{"formula": "Cs2(N3)(OH)", "sg": "Pnma", "xc": "r2SCAN", "heat of formation [eV per atom]": -0.7}
{"formula": "half-Heusler TaFeSb", "xc": "r2SCAN", "heat of formation [eV per atom]": -0.2}
{"formula": "Y₂BiPa₃O₁₂", "sg": "Cmmm", "xc": "r2SCAN", "heat of formation [eV per atom]": -3.6}
{"formula": "LiB₆C", "sg": "Amm2", "xc": "r2SCAN", "heat of formation [eV per atom]": -0.3}
{"formula": "LaCoSiH", "sg": "P4/nmm", "xc": "r2SCAN", "heat of formation [eV per atom]": -0.7}
{"formula": "Ba2Pd", "sg": "R-3m", "xc": "r2SCAN+rVV10", "heat of formation [eV per atom]": -0.4}
{"formula": "Ra₂TiO₄", "sg": "I4/mmm", "xc": "HSE06", "heat of formation [eV per atom]": -2.9}
{"formula": "TbBS₃", "sg": "Pna2₁", "xc": "r2SCAN", "heat of formation [eV per atom]": -1.4}
{"formula": "Ta4Cu3", "sg": "P6/mmm", "case": "no spin", "xc": "r2SCAN", "heat of formation [eV per atom]": 0.0}
{"formula": "SrPaN₂", "sg": "R3̄m", "xc": "r2SCAN", "heat of formation [eV per atom]": -1.5}
{"formula": "TlYGe₂O₇", "sg": "C2", "xc": "HSE06", "heat of formation [eV per atom]": -2.0}
{"formula": "RbK₄BH₄", "sg": "P4̄m2", "xc": "PBEsol", "heat of formation [eV per atom]": -0.2}
{"formula": "Bi2TeCl", "sg": "R-3m", "xc": "r2SCAN+rVV10", "heat of formation [eV per atom]": -0.5}
{"formula": "Li₄Sr₃Ti₂N₆", "sg": "C2/m", "xc": "r2SCAN", "heat of formation [eV per atom]": -1.1}
{"formula": "Sr₂ScAsO₆", "sg": "R3̄", "xc": "PBEsol", "heat of formation [eV per atom]": -2.7}
{"formula": "Na₂BeI₄", "sg": "Fd3̄m", "xc": "r2SCAN+rVV10", "heat of formation [eV per atom]": -1.1}